Within r2SCAN, a Zn atom (bonded to 4 O; 3.64 Å from the defect) at interstitial H (charge -1; as H on metal; nearest metals Ga at 1.7 Å, Zn at 1.7 Å, Zn at 3.4 Å, In at 3.6 Å and Zn at 3.6 Å) in amorphous InGaZnO4 of low density (4.75 g/cm³) (remark: such values missed their lab check; a learned potential made the glass; usually not the lowest form at this charge) is found to have a nuclear quadrupole coupling constant C_Q of ⁶⁷Zn of -8.0 MHz and an electric-field-gradient (EFG) asymmetry η of 0.39.